Calculated properties

Formula	Space group	Method	Remark	Result
Fe3Pt6Mn2Ni	C2/m, No. 12	HISS	not the ground state; doubtful: the cell isn't fully relaxed	theoretical Eg 0.00 eV
TiSb2O6F2	P-3, No. 147	HSE06+BSE	-	binding energy of the lowest zero-momentum exciton 1.358 eV; excitation energy of the lowest-lying bright excitonic state 3.402 eV; index of refraction n at a wavelength of 589 nm accounting for electron-hole attraction 2.036